hcp Er(0001)/C-type Gd2O3(110) stack by r2SCAN+rVV10 (remark: this method failed a lab check: work of separation) → work of separation per unit area 1.89 J m⁻²
cubic LaAlO3(110)/pyrochlore-type La2Zr2O7(110) junction by r2SCAN+rVV10 with HSE06 band edges → hole barrier from LaAlO3 into La2Zr2O7 -0.03 eV, electron barrier from La2Zr2O7 into LaAlO3 -0.71 eV